Relaxed structures from a DFT study of these cases:
- solid Cr(thd)2(bipy); molecular crystal
- gaseous Cr(thd)2(bipy)

They can include metastable forms, forms that only their symmetry keeps from distorting, and reference structures, such as a clean host or a free molecule. Many lattices were held, and may come from another functional.

The crystal (CrC32H46N2O4, net moment 8 μB), relaxed in rev-vdW-DF2 with the lattice free:
{"group": "Pbcn", "cell": {"a": 14.263, "b": 11.809, "c": 18.151}, "sites": [["C", "8d", 0.0176, 0.0304, 0.1206], ["C", "8d", 0.019, 0.4576, 0.2135], ["C", "8d", 0.0394, 0.361, 0.1711], ["C", "8d", 0.0628, 0.425, 0.6141], ["C", "8d", 0.0705, 0.3723, 0.0993], ["C", "8d", 0.0811, 0.4825, 0.0699], ["C", "8d", 0.1078, 0.1126, 0.6923], ["C", "8d", 0.1154, 0.0218, 0.6321], ["C", "8d", 0.1469, 0.0821, 0.5609], ["C", "8d", 0.1677, 0.1134, 0.7536], ["C", "8d", 0.1721, 0.2029, 0.8046], ["C", "8d", 0.1797, 0.2114, 0.3492], ["C", "8d", 0.1857, 0.0722, 0.1507], ["C", "8d", 0.1911, 0.2404, 0.9386], ["C", "8d", 0.2119, 0.4131, 0.3823], ["C", "8d", 0.2429, 0.2026, 0.8683], ["Cr", "4c", 0, 0.3049, 0.75], ["H", "8d", 0.0072, 0.0726, 0.3288], ["H", "8d", 0.0202, 0.0938, 0.076], ["H", "8d", 0.0292, 0.2769, 0.1948], ["H", "8d", 0.0342, 0.0349, 0.894], ["H", "8d", 0.0713, 0.3383, 0.5941], ["H", "8d", 0.0858, 0.2978, 0.0659], ["H", "8d", 0.0966, 0.1486, 0.5452], ["H", "8d", 0.104, 0.4951, 0.0132], ["H", "8d", 0.131, 0.2025, 0.396], ["H", "8d", 0.1323, 0.1826, 0.9508], ["H", "8d", 0.1393, 0.2407, 0.3011], ["H", "8d", 0.1516, 0.0205, 0.5153], ["H", "8d", 0.161, 0.4044, 0.4277], ["H", "8d", 0.1625, 0.3264, 0.9323], ["H", "8d", 0.1653, 0.1189, 0.2007], ["H", "8d", 0.1728, 0.4455, 0.3344], ["H", "8d", 0.1885, 0.1335, 0.1049], ["H", "8d", 0.2099, 0.1281, 0.3365], ["H", "8d", 0.2166, 0.1208, 0.5683], ["H", "8d", 0.2168, 0.0439, 0.76], ["H", "8d", 0.2357, 0.0233, 0.8988], ["H", "8d", 0.24, 0.2392, 0.9856], ["H", "8d", 0.2429, 0.4609, 0.6585], ["N", "8d", 0.0341, 0.4347, 0.6852], ["O", "8d", 0.0436, 0.1876, 0.6806], ["O", "8d", 0.1207, 0.2924, 0.8016]]}

A free molecule (32 C, 1 Cr, 46 H, 2 N and 4 O atoms, net moment 2 μB), relaxed in rev-vdW-DF2:
85
pbc="F F F"
H 3.629 5.381 -1.462
H 4.705 1.498 4.405
H 1.935 4.341 -3.038
H 3.336 -0.639 4.435
H 4.093 4.256 0.706
H 4.397 3.082 2.512
H -3.473 1.604 -0.253
H 0.68 -3.812 -0.549
H 0.759 2.256 -2.325
H 1.692 -1.036 2.609
H -0.813 0.812 -3.809
H -1.911 2.211 -3.626
H -2.373 0.848 -4.681
H -2.912 -1.416 -3.692
H -1.393 -1.433 -2.74
H -2.965 -1.649 -1.923
H -4.519 0.515 -3.462
H -4.162 1.899 -2.405
H -4.574 0.31 -1.698
H -1.23 1.51 3.593
H -2.789 0.712 3.249
H -2.753 2.195 4.242
H -0.679 3.765 2.528
H -2.204 4.441 3.179
H -1.848 4.551 1.433
H -4.492 1.85 1.716
H -4.104 3.419 0.952
H -4.387 3.323 2.704
H -0.759 -1.943 3.273
H 0.312 -3.37 3.143
H -1.407 -3.584 3.566
H -3.216 -3.141 1.868
H -2.557 -1.517 1.494
H -2.806 -2.705 0.187
H -1.742 -5.174 1.662
H -0.025 -5.038 1.221
H -1.294 -4.744 -0.003
H 2.337 -0.803 -3.386
H 1.171 -2.099 -3.765
H 2.874 -2.261 -4.275
H 4.174 -1.194 -1.653
H 4.701 -2.649 -2.552
H 4.298 -2.764 -0.816
H 1.363 -4.367 -2.601
H 2.631 -4.64 -1.371
H 3.069 -4.465 -3.086
O -0.538 0.471 -1.319
O -0.476 1.658 1.18
O -0.144 -0.993 1.008
O 1.822 -0.71 -0.904
C 3.103 4.464 -1.192
C 3.993 1.279 3.609
C 2.159 3.889 -2.072
C 3.23 0.088 3.63
C 3.357 3.841 0.016
C 3.818 2.159 2.559
C -2.411 1.397 -0.184
C 0.732 -2.75 -0.335
C 1.505 2.736 -1.689
C 2.323 -0.146 2.617
C 2.676 2.658 0.358
C 2.897 1.869 1.535
C -1.789 0.777 -1.277
C -1.73 1.827 0.972
C -0.11 -2.238 0.662
C 1.658 -1.976 -1.063
N 1.73 2.125 -0.5
N 2.133 0.712 1.582
C -1.867 1.115 -3.739
C -2.447 -1.118 -2.738
C -4.036 0.811 -2.518
C -2.294 1.688 3.378
C -1.749 3.912 2.326
C -3.943 2.796 1.845
C -0.707 -2.994 2.953
C -2.502 -2.586 1.239
C -1.023 -4.603 1.055
C 2.214 -1.891 -3.474
C 4.024 -2.276 -1.766
C 2.388 -4.101 -2.3
C -2.558 0.41 -2.555
C -2.453 2.558 2.113
C -1.075 -3.126 1.461
C 2.562 -2.587 -2.142
Cr 0.759 0.514 0.163

A free molecule (32 C, 1 Cr, 46 H, 2 N and 4 O atoms, net moment 2 μB), relaxed in rev-vdW-DF2:
85
pbc="F F F"
H 3.883 4.961 -1.933
H 5.13 1.32 4.053
H 1.64 4.396 -2.977
H 3.256 -0.284 4.641
H 4.607 3.704 0.089
H 4.976 2.616 1.938
H -3.535 1.646 -0.342
H 0.677 -3.719 -0.567
H 0.285 2.56 -1.986
H 1.358 -0.548 3.036
H -0.705 0.667 -3.697
H -1.821 2.064 -3.654
H -2.21 0.647 -4.664
H -1.374 -1.546 -2.578
H -2.991 -1.711 -1.843
H -2.838 -1.553 -3.614
H -4.434 0.398 -3.545
H -4.116 1.825 -2.532
H -4.583 0.273 -1.778
H -1.535 1.519 3.641
H -3.087 0.754 3.204
H -3.078 2.24 4.193
H -0.869 3.757 2.605
H -2.414 4.466 3.164
H -1.953 4.565 1.442
H -4.665 1.921 1.565
H -4.196 3.478 0.822
H -4.589 3.395 2.554
H -0.705 -2.07 3.392
H 0.414 -3.446 3.164
H -1.288 -3.745 3.609
H -2.526 -1.589 1.674
H -2.779 -2.706 0.306
H -3.152 -3.242 1.967
H -1.644 -5.233 1.645
H 0.059 -5.044 1.17
H -1.245 -4.717 -0.008
H 4.193 -1.063 -1.498
H 4.72 -2.471 -2.47
H 4.309 -2.676 -0.745
H 2.637 -4.516 -1.406
H 3.088 -4.252 -3.106
H 1.378 -4.172 -2.629
H 1.195 -1.841 -3.666
H 2.899 -1.988 -4.179
H 2.369 -0.575 -3.215
O -0.572 0.402 -1.191
O -0.629 1.632 1.275
O -0.13 -1 1.162
O 1.852 -0.615 -0.73
C 3.25 4.18 -1.51
C 4.277 1.189 3.386
C 2.002 3.866 -2.096
C 3.235 0.293 3.717
C 3.652 3.479 -0.39
C 4.193 1.906 2.207
C -2.484 1.416 -0.205
C 0.731 -2.671 -0.294
C 1.239 2.857 -1.548
C 2.18 0.143 2.839
C 2.83 2.473 0.15
C 3.089 1.734 1.352
C -1.822 0.731 -1.233
C -1.868 1.838 0.99
C -0.088 -2.221 0.752
C 1.67 -1.863 -0.965
N 1.623 2.15 -0.454
N 2.096 0.824 1.671
C -1.764 0.964 -3.708
C -2.422 -1.22 -2.649
C -3.997 0.731 -2.591
C -2.579 1.72 3.36
C -1.921 3.926 2.339
C -4.105 2.855 1.726
C -0.622 -3.099 3.015
C -2.458 -2.64 1.358
C -0.95 -4.62 1.049
C 4.041 -2.138 -1.669
C 2.403 -3.927 -2.307
C 2.239 -1.656 -3.362
C -2.524 0.315 -2.533
C -2.639 2.586 2.085
C -1.018 -3.166 1.527
C 2.581 -2.424 -2.067
Cr 0.672 0.578 0.297
